We ran DFT (r2SCAN) on FeCo6Si3 (P21/m) and found that its formation energy from the elements is -0.3 eV/atom.